Computed values

According to r²SCAN+rVV10, Bi2Te (space group P-3m1) has a Bi 6s electron count per atom (filled states) of 1.9, an occupied Bi 6s band center relative to the Fermi level of -11.06 eV, a Bi 6p electron count per atom (filled states) of 2.9, an occupied Bi 6p band center relative to the Fermi level of -3.01 eV, a Te 5s electron count per atom (filled states) of 1.9 and an occupied Te 5s band center relative to the Fermi level of -11.60 eV.
According to r2SCAN, HfMg (space group P4/nmm) has a real part of the relative permittivity at 633 nm of -0.88 and an imaginary part of the dielectric constant at a wavelength of 633 nm of 30.
According to r2SCAN, Sc4Nb2Sn3N3 (space group C2/c) has a ρλ product along the least favorable axis of 55.7 ×10⁻¹⁶ Ω m².
At the r²SCAN+rVV10 level, BaCuSbTe3 (space group P21/m) shows a bulk modulus B of 36 GPa.